Task: estimate the r²SCAN+rVV10 result for La6Bi2AsSe3 [C2/m].
Answer: La 5d electron count per atom (filled states) 2.0, La 4f electron count per atom (filled states) 0.2, E_F-referenced center of mass of the occupied La 4f partial DOS -2.09 eV, Bi 6s electron count per atom (filled states) 1.5, E_F-referenced center of mass of the occupied Bi 6s partial DOS -10.80 eV and Bi 6p electron count per atom (filled states) 3.6